r2SCAN run on Mg9InBi2 [P4/mmm] finished: R(450 nm) = 76 %, R(550 nm) = 71 %, R(633 nm) = 70 %, R(650 nm) = 69 %
r2SCAN run on Ge1 La1 Zn2 [No. 123] finished: R(450 nm) = 61 %, R(550 nm) = 71 %, R(633 nm) = 70 %, R(650 nm) = 70 %
r2SCAN run on ScCuAl2 [Cmcm] finished: R(450 nm) = 53 %, R(550 nm) = 56 %, R(633 nm) = 58 %, R(650 nm) = 58 %
r2SCAN run on Al1 Ga2 Nb1 [No. 139] finished: R(450 nm) = 53 %, R(550 nm) = 51 %, R(633 nm) = 51 %, R(650 nm) = 52 %
r2SCAN run on Ge7 Ru2 Sr3 [No. 65] finished: R(450 nm) = 50 %, R(550 nm) = 47 %, R(633 nm) = 52 %, R(650 nm) = 54 %
r2SCAN+rVV10 run on As1 Ba1 Br1 Yb1 [No. 160] finished: R(450 nm) = 23 %, R(550 nm) = 23 %, R(633 nm) = 22 %, R(650 nm) = 22 %
r2SCAN run on Al2 Au1 La1 Pd1 [No. 129] finished: R(450 nm) = 56 %, R(550 nm) = 56 %, R(633 nm) = 59 %, R(650 nm) = 59 %
r2SCAN+rVV10 run on Ba2 Bi5 Ge1 [No. 107] finished: R(450 nm) = 57 %, R(550 nm) = 61 %, R(633 nm) = 58 %, R(650 nm) = 58 %
r2SCAN run on Cu2 In3 La2 [No. 12] finished: R(450 nm) = 54 %, R(550 nm) = 58 %, R(633 nm) = 60 %, R(650 nm) = 60 %
r2SCAN run on Ag1 Au1 C2 Zr4 [No. 38] finished: R(450 nm) = 42 %, R(550 nm) = 47 %, R(633 nm) = 51 %, R(650 nm) = 51 %
r2SCAN run on Y2Ni5Cu5 [Pmmm] finished: R(450 nm) = 59 %, R(550 nm) = 59 %, R(633 nm) = 59 %, R(650 nm) = 60 %
r2SCAN+rVV10 run on In1 Sb2 Te1 [No. 123] finished: R(450 nm) = 71 %, R(550 nm) = 67 %, R(633 nm) = 72 %, R(650 nm) = 71 %
r2SCAN+rVV10 run on Cu4 Ga1 Te5 [No. 160] finished: R(450 nm) = 19 %, R(550 nm) = 15 %, R(633 nm) = 23 %, R(650 nm) = 26 %
r2SCAN run on Al2 Co1 Hf1 [No. 63] finished: R(450 nm) = 52 %, R(550 nm) = 53 %, R(633 nm) = 55 %, R(650 nm) = 54 %
r2SCAN run on SrCu2P4 [I4/mmm] finished: R(450 nm) = 34 %, R(550 nm) = 28 %, R(633 nm) = 29 %, R(650 nm) = 30 %
r2SCAN run on UB₁₂ (uranium dodecaboride) [No. 225] finished: R(450 nm) = 44 %, R(550 nm) = 42 %, R(633 nm) = 39 %, R(650 nm) = 40 %
r2SCAN run on Co2 Fe1 La1 [No. 166] finished: R(450 nm) = 54 %, R(550 nm) = 52 %, R(633 nm) = 56 %, R(650 nm) = 57 %
r2SCAN run on Bi1 C1 Sc3 [No. 63] finished: R(450 nm) = 42 %, R(550 nm) = 41 %, R(633 nm) = 40 %, R(650 nm) = 40 %
r2SCAN run on Ni1 O1 Ti3 [No. 63] finished: R(450 nm) = 48 %, R(550 nm) = 52 %, R(633 nm) = 58 %, R(650 nm) = 58 %
r2SCAN run on TiPd8Sn2 [C2/m] finished: R(450 nm) = 59 %, R(550 nm) = 65 %, R(633 nm) = 66 %, R(650 nm) = 65 %
r2SCAN run on Mg1 Rh2 V1 [No. 225] finished: R(450 nm) = 55 %, R(550 nm) = 55 %, R(633 nm) = 55 %, R(650 nm) = 55 %
r2SCAN run on Cu1 Pd1 Sr2 [No. 11] finished: R(450 nm) = 43 %, R(550 nm) = 50 %, R(633 nm) = 55 %, R(650 nm) = 56 %
r2SCAN run on Ga11 Ti5 [No. 99] finished: R(450 nm) = 55 %, R(550 nm) = 54 %, R(633 nm) = 55 %, R(650 nm) = 55 %
r2SCAN run on Ga2 Ge1 Ta5 [No. 140] finished: R(450 nm) = 50 %, R(550 nm) = 51 %, R(633 nm) = 52 %, R(650 nm) = 52 %
r2SCAN run on EuIrAl4Si2 [P4/mmm] finished: R(450 nm) = 48 %, R(550 nm) = 49 %, R(633 nm) = 49 %, R(650 nm) = 50 %
r2SCAN run on NiSn2 [P-1] finished: R(450 nm) = 58 %, R(550 nm) = 60 %, R(633 nm) = 66 %, R(650 nm) = 67 %
r2SCAN run on Cu4 Si2 Sr3 [No. 12] finished: R(450 nm) = 50 %, R(550 nm) = 55 %, R(633 nm) = 57 %, R(650 nm) = 58 %
r2SCAN run on Mg1 Ni8 Sc3 [No. 160] finished: R(450 nm) = 54 %, R(550 nm) = 58 %, R(633 nm) = 66 %, R(650 nm) = 67 %
r2SCAN run on ScHf3 [Imm2] finished: R(450 nm) = 53 %, R(550 nm) = 57 %, R(633 nm) = 49 %, R(650 nm) = 49 %
r2SCAN run on Ag3 Al1 Sc3 Se8 [No. 166] finished: R(450 nm) = 28 %, R(550 nm) = 29 %, R(633 nm) = 26 %, R(650 nm) = 25 %
r2SCAN run on Sc4NiPt2 [R-3m] finished: R(450 nm) = 33 %, R(550 nm) = 36 %, R(633 nm) = 54 %, R(650 nm) = 55 %
r2SCAN run on Ag8 Ca3 [No. 229] finished: R(450 nm) = 71 %, R(550 nm) = 75 %, R(633 nm) = 78 %, R(650 nm) = 78 %